SmNaTe$_2$ (space group R$\bar{3}$m) by PBEsol+SOC → N(E) within ~0.2 eV of E$_F$ 2.339 states/eV per atom, largest single-site spin moment (m$_{max}$) 5.246 Bohr magnetons, magnitude of the largest atomic orbital magnetic moment 2.014 Bohr magnetons
Pd$_5$Te (space group Cmmm) by DFT-HSE06 → N(E) within ~0.2 eV of E$_F$ 0.456 states/eV per atom